First-principles data

the reaction Ir(C2H4)2Cp(g) + 9 HCOOH(g) → Ir(s) + 18 CO(g) + 31/2 H2(g)
functional: ωB97M-V with measured sublimation enthalpies
remark: this method missed its lab check
298 K reaction enthalpy: 13.22 eV

orthorhombic Si2N2O (space group Cmc2_1, No. 36), O vacancy paired with a substitutional F impurity at the O site (V_O–F_O), charge +1, atom: Si with 3 N at 1.68 Å and 1 F at 1.79 Å, 1.8 Å from the defect
functional: HSE06 ΔSCF on r2SCAN geometries
remark: such values missed their lab check; the frozen core may make Si's shifts 10 to 20% too large
Si 2p BE shift vs. pristine crystal: 1.47 eV